crystal; case; functional; remark; q for E_VBM ≤ EF ≤ E_CBM in a-InGa3Zn2O8 [e]
oxygen vacancy near the a-Al2O3/a-InGa3Zn2O8 interface; a-Al2O3 side, 4.2 Å from interface 1, site with 4 Al nearest neighbors; TASK; "one site in one model; shallow levels aren't counted; a lower structure may be missing"; 2
an O vacancy with added F near the interface of amorphous HfO2 on amorphous InGa3Zn2O8; 5.8 Å into the amorphous HfO2 from interface 1; HSE06; "one site in one model; shallow levels aren't counted"; 1